{"compound": "tetragonal PtSi4", "space_group": "#125", "method": "BLYP", "remark": "doubtful: it includes the strain energy of another functional's geometry", "ΔH_f [eV/atom]": 0.2}
{"compound": "orthorhombic In3Al2As2Sb3", "space_group": "#44", "method": "PET-OMat-S (machine-learned potential)", "ΔH_f [eV/atom]": -0.2}
{"compound": "zinc-blende GaP", "space_group": "F-43m", "experiment": "formation enthalpy = -100.2 kJ/mol, or -0.5193 eV/atom (zincblende, 298 K)", "method": "PET-OMAD-S+D3(BJ) (machine-learned potential)", "ΔH_f [eV/atom]": -0.4}
{"compound": "cubic YCu2Er", "space_group": "#225", "method": "PET-OMat-S (machine-learned potential)", "ΔH_f [eV/atom]": -0.3}
{"compound": "In5NAs4", "space_group": "R3m", "method": "PET-MAD-S 1.6 (machine-learned potential)", "ΔH_f [eV/atom]": -0.2}
{"compound": "PTaC2", "space_group": "R3m", "method": "r²SCAN+SOC", "remark": "doubtful: it includes the strain energy of another functional's geometry", "ΔH_f [eV/atom]": 0.3}
{"compound": "tetragonal NaSr2LaTi4O12", "space_group": "#111", "method": "PBE", "ΔH_f [eV/atom]": -3.1}
{"compound": "ZrCuInBi", "space_group": "P4/nmm", "method": "PET-OMat-S (machine-learned potential)", "ΔH_f [eV/atom]": -0.1}
{"compound": "Li4PH", "space_group": "I41/a", "method": "vdW-DF2", "ΔH_f [eV/atom]": -0.7}
{"compound": "rhombohedral InGaS2", "space_group": "#160", "method": "LDA", "ΔH_f [eV/atom]": -0.7}
{"compound": "In2GaAlSb2As2", "space_group": "Pmm2", "method": "LDA", "ΔH_f [eV/atom]": -0.2}
{"compound": "tetragonal Nb3CN2", "space_group": "#139", "method": "PBE", "remark": "doubtful: it includes the strain energy of another functional's geometry", "ΔH_f [eV/atom]": -0.9}